First-principles data

We ran optB88-vdW//rev-vdW-DF2 on the reaction CH$_{2}$C* + O* → CHC* + OH* on the Pt(111) surface (remark: the same calculation in rev-vdW-DF2 missed its lab check) and found that its activation barrier from the separately adsorbed reactants is 1.50 eV.
When the reaction SiHI* → SiI* + H* on Si-terminated C54-TiSi2(111) is calculated with optB88-vdW//rev-vdW-DF2 (remark: the same calculation in rev-vdW-DF2 missed its lab check), the activation barrier from the adsorbed reactant is 0.57 eV.
We ran HSE06 on r2SCAN geometries on an In atom (bonded to 5 O at 2.05 to 2.21 Å) in amorphous In2O3 (defect-free, quenched sample 1) (remark: such values missed their lab check, which had only other elements; a learned potential made the glass; the sign means little, as η is near 1) and found that its quadrupole coupling C_Q of ¹¹⁵In is 166 MHz.
When a substitutional Te impurity at the O site in monoclinic HfO$_{2}$ (space group P2$_{1}$/c, no. 14) (on the O site with 3 Hf neighbours at a mean 2.08 Å, net spin 0 μB at charge +2 and 1 μB at charge +1) is calculated with HSE06 hybrid DFT (remark: it has rearranged away from the named sites; one charge is never the lowest (negative U)), the transition level above valence band (+2/+1) is 3.13 eV and the transition level below conduction band (+2/+1) is 2.59 eV.
We ran ωB97M-V//r2SCAN+rVV10 on an inhibitor layer of (dimethylamino)trimethylsilane (bound by SiMe3(NMe2) + H* → SiC3H9* + C2H7N) on 2×1 reconstruction of the Si$_{0.5}$Ge$_{0.5}$ (100) surface terminated with one hydrogen per dimerized atom (1.22 nm² cell) (remark: r2SCAN+rVV10 missed its lab check on layers' densities and losses; this layer may not form) and found that its reaction energy per added molecule (from 0 to 0.8 per nm²) is -0.09 eV, its reaction energy per added molecule (from 0.8 to 1.6 per nm²) is -0.15 eV, its reaction energy per added molecule (from 1.6 to 2.4 per nm²) is 0.22 eV and its reaction energy per added molecule (from 2.4 to 3.3 per nm²) is 0.39 eV.
We ran ωB97M-V/C-PCM//B3LYP-D4 on aqueous-phase, H$_{2}$PO$_{4}$⁻-mediated Si–N hydrolysis of the SiN_x cluster model Si(OH)$_{3}$-N(SiH$_{3}$)$_{2}$ (3 further explicit waters, etchant at 1 mol/L, associative path) (remark: this method missed its lab check; in ωB97M-V/SMD it lies below a neighboring minimum, so is no barrier from that side) and found that its Gibbs energy of the second transition state relative to the separated reactants (Si-N breaks and H transfer, 25 °C) is 61.6 kJ/mol.
We ran PBEsol + Landauer transport on the bcc Mo(001) / Al-terminated CsCl-type RuAl(001) junction (listed from the bottom up, strained by up to 2.8%, close-packed rows parallel) (remark: the same calculation in r2SCAN missed its lab check on sharp joins of pure metals; an idealized interface) and found that its specific resistance is 3.06 fΩ m², its mean electron reflection probability is 80.3 % and its Landauer conductance per area is 0.2626 ×10¹⁵ S/m².
When a C atom (bonded to H, O and C, and to N of the surface) of intact adsorbed MeCHO on amorphous Si3N4 with 4.3 NH2 and 4.3 NH per nm² (coverage 0.86 per nm²) is calculated with r2SCAN on r2SCAN+rVV10 geometries (remark: one small patch, and a learned potential made the glass; the surface is metastable, as it has a lower form; at best metastable, as a reacted form is lower), the Bader charge of C (ground state) is 0.82 e, the Bader charge of C (with the core hole, counting its charge) is -0.25 e and the adsorbate's gain of Bader electrons with the core hole (which overstates the charge transfer) is 0.64.
When the gas-phase abstraction Ni(dmap)2 + OH → Ni(CH3N(CH3)CHCH(CH3)O)(dmap) + H2O (dmap: 1-dimethylamino-2-propoxide) is calculated with ωB97X-D3(BJ), the O-H distance (new bond in the second product) is 0.96 Å, the O-H Mayer bond order (new bond in the second product) is 1.00 and the Hirshfeld charge on the O in the second product is -0.33 e.
We ran HSE06 hybrid DFT on BaPdSi$_{3}$ (space group I4mm, no. 107) (r2SCAN structure) and found that its product ρλ of resistivity and mean free path (constant mean free path, along a) is 12.9 ×10⁻¹⁶ Ω m², its product ρλ of resistivity and mean free path (constant mean free path, along c) is 25.0 ×10⁻¹⁶ Ω m² and its product ρλ of resistivity and mean free path (constant mean free path, from the conductivity's mean over directions) is 15.4 ×10⁻¹⁶ Ω m².
We ran r2SCAN-D4//ωB97X-D3(BJ) on the gas-phase ligand exchange Pt(MeCp)(CH3)3 + AlH(CH3)2 → PtH(MeCp)(CH3)2 + Al(CH3)3 (remark: not checked against measurements) and found that its transition-state enthalpy at 298 K (relative to the separated reactants, singlet path, step 1 of 2) is 21.0 kJ/mol.
We ran scalar-relativistic r2SCAN on a pair of neutral Cl and Ba atoms in vacuum (lowest electronic state found, spin-unrestricted) and found that its expectation value of S² (0.25 Å apart) is 1.76, its expectation value of S² (0.3 Å apart) is 4.32, its expectation value of S² (0.35 Å apart) is 0.75, its expectation value of S² (0.4 Å apart) is 0.75, its expectation value of S² (0.45 Å apart) is 0.75 and its expectation value of S² (0.5 Å apart) is 0.76.
When GaMe2Cl adsorbed on bare Cu(111) (coverage 1.14 per nm², reacted: split into GaC2H6 (on Cu) and Cl (on Cu), 1 Ga-Cl bond opened) is calculated with vdW-DF2, the shortest bond from adsorbate Ga to surface Cu is 2.75 Å.
We ran HSE06 on r2SCAN+rVV10 geometries on polar orthorhombic (Pca21) HfO$_{2}$ with Ni on 6.25% of the cation sites and compensating vacancies on 3.12% of the O sites (stress-free, one quasi-random Hf30Ni2O62 cell, uniform polarization reversal with oxygen crossing the cation planes, through Pbcm) and found that its calculated band gap (at the transition state) is 4.2 eV.
When monolayer SnSe in the SnS structure (at +4% strain along the zigzag axis with the other axis held, relaxed from a polar start) is calculated with r2SCAN+rVV10 (remark: not checked against measurements), the calculated band gap is 1.5 eV.
We ran ωB97M-V without VV10//ωB97X-D3(BJ) on gaseous PH(iPr) (name: hydrido(isopropyl)phosphorus) and found that its dipole moment is 1.40 D.
We ran r2SCAN meta-GGA on polar Pca2₁ ZrO$_{2}$ with anion-site N at 3.12% and charge-compensating O vacancies at 1.56% of the O sites ((111) film at 0% biaxial strain, Zr32O61N2 cell, single domain, axis 1 the long one and 3 along the polarization as counted from fluorite) (remark: not checked against measurements) and found that its elastic constant C44 is 81 GPa, its elastic constant C55 is 79 GPa and its elastic constant C66 is 111 GPa.
When a Ti interstitial in Al$_{2}$Ti (space group Cmmm, no. 65) (with the a axis shorter than b) is calculated with RPBE + dilute-defect thermodynamics (remark: not checked against measurements), the effective formation energy at low temperature (stoichiometric crystal) is 3.93 eV.
We ran r2SCAN-D4//ωB97X-D3(BJ) on the FeCl$_{2}$(CO)$_{3}$ + CO dissociation channel of the isolated FeCl$_{2}$(CO)$_{4}$ molecule (remark: not checked against measurements; a ground state's spin is unsure) and found that its bond dissociation energy at 0 K is 1.66 eV.
When gaseous CHCl=CHCl (name: (Z)-1,2-dichloroethylene) is calculated with binary-encounter-Bethe (BEB) theory on Hartree-Fock orbitals with an ωB97M-V threshold (remark: not checked against measurements), the electron-impact ionization rate coefficient (Maxwellian electrons, kT = 2 eV) is 2.3e-16 m³/s, the electron-impact ionization rate coefficient (Maxwellian electrons, kT = 3 eV) is 1.9e-15 m³/s, the electron-impact ionization rate coefficient (Maxwellian electrons, kT = 5 eV) is 1.3e-14 m³/s and the electron-impact ionization rate coefficient (Maxwellian electrons, kT = 10 eV) is 7e-14 m³/s.
We ran transition-state theory on RPBE//r2SCAN+rVV10 on the reaction O-SiMe3* + H → O-SiMe2* + CH4 (ligand's removal by a hydrogen atom; following O-H* + SiMe3(NMe2) → O-SiMe3* + HNMe2; the grafted Si is bonded to one O of the surface) on α-cristobalite SiO$_{2}$(101) terminated by 4.9 non-geminal single silanol groups per nm² (1.63 nm² cell) (remark: not checked against measurements; a lower path may exist) and found that its log10 of the rate of crossing the barrier in s⁻¹ (from the gas at 1 Torr, per free site, 100 °C) is -8.4, its log10 of the rate of crossing the barrier in s⁻¹ (from the gas at 1 Torr, per free site, 200 °C) is -5.6, its log10 of the rate of crossing the barrier in s⁻¹ (from the gas at 1 Torr, per free site, 300 °C) is -3.9 and its log10 of the rate of crossing the barrier in s⁻¹ (from the gas at 1 Torr, per free site, 400 °C) is -2.6.
When the hcp Ru(0001) / CsCl-type OsSi(110) junction (listed from the bottom up, matched at 15:8 surface cells, strained by up to 1.2%, close-packed rows parallel) is calculated with PBEsol with spin–orbit coupling + Landauer transport (remark: the same calculation in r2SCAN missed its lab check on sharp joins of pure metals; an idealized interface), the specific resistance is 4.59 fΩ m², the mean electron reflection probability (incident from the lower Ru) is 90.3 %, the mean electron reflection probability (incident from the upper OsSi) is 55.4 % and the Landauer conductance per area is 0.1587 ×10¹⁵ S/m².
When Au (space group Fm-3m) is calculated with PBEsol on rescaled r2SCAN geometries (remark: not checked against measurements), the bulk ballistic conductance per area at 300 K (along [1-21]) is 0.883 ×10¹⁵ S/m².
We ran rev-vdW-DF2 on the reaction SiCl2(CH3)2* → SiCl(CH3)2* + Cl* on Ir(111) (remark: this method missed its lab check) and found that its activation barrier from the adsorbed reactant is 0.49 eV and its energy of the transition state relative to the gas-phase reactant is -0.08 eV.